Calculated properties

HSE06+BSE run on cubic Rb₂SiF₆ in Fm-3m finished: binding energy E_b of the lowest-energy direct exciton = 1.884 eV, refractive index n at 589 nm with electron-hole interaction = 1.425 [experiment: refractive index = 1.3534 (at 589 nm)]
G0W0+BSE run on ordered Zr₀.₅Ti₀.₅SiO₄ in Immm, lattice fixed to that of ZrTiGe₂O₈ finished: binding energy E_b of the lowest-energy direct exciton = 0.438 eV
HSE06+BSE run on Cs₆OS₂ in P-3m1 finished: binding energy E_b of the lowest-energy direct exciton = 0.750 eV
HSE06+BSE run on CdSiF6 in R-3 finished: binding energy E_b of the lowest-energy direct exciton = 1.606 eV, refractive index n at 589 nm with electron-hole interaction = 1.495
HSE06+BSE run on BeSeO4 in I-4 finished: binding energy E_b of the lowest-energy direct exciton = 2.718 eV, first bright exciton energy E_X = 5.226 eV, refractive index n at 589 nm with electron-hole interaction = 1.720 [experiment: BeSeO4 (phase not stated): refractive index = 1.542 (at 589 nm, only one index listed)]
G0W0+BSE run on CaSnF6 in P312 finished: binding energy E_b of the lowest-energy direct exciton = 2.764 eV, first bright exciton energy E_X = 7.362 eV, refractive index n at 589 nm with electron-hole interaction = 1.446
HSE06+BSE run on Sr2AlNbO6 in Fm-3m, +2% biaxial strain in the (111) plane finished: binding energy E_b of the lowest-energy direct exciton = 0.685 eV, refractive index n at 589 nm with electron-hole interaction = 2.190
HSE06+BSE run on CaPbF₆ in Fm-3m, pressure: 4 GPa finished: binding energy E_b of the lowest-energy direct exciton = 3.060 eV, first bright exciton energy E_X = 3.952 eV, refractive index n at 589 nm with electron-hole interaction = 1.522